Simulation summary

Q: What does HSE06 give for the Ti_Al–H_i pair in AlN (charge -2, spin 1, about Cs symmetry, nucleus: Al with 4 N at 1.83 to 1.91 Å, 3.23 Å from the atom with the most spin, mean of 2 alike) (remark: the isotropic part lacks core polarization)?
A: The principal ²⁷Al hyperfine value (smallest in size) is 4.77 MHz, the principal ²⁷Al hyperfine value (middle in size) is 5.08 MHz and the principal ²⁷Al hyperfine value (largest in size) is 6.49 MHz.

Q: What does HSE06 give for the Mn_Al defect in α-Al2O3 (charge +1, spin 3/2, about C3 symmetry, nucleus: Al with 6 O at 1.84 to 1.99 Å, 2.82 Å from the atom with the most spin, mean of 3 alike) (remark: the isotropic part lacks core polarization)?
A: The principal ²⁷Al hyperfine value (smallest in size) is 3.27 MHz, the principal ²⁷Al hyperfine value (middle in size) is 3.29 MHz and the principal ²⁷Al hyperfine value (largest in size) is 6.42 MHz.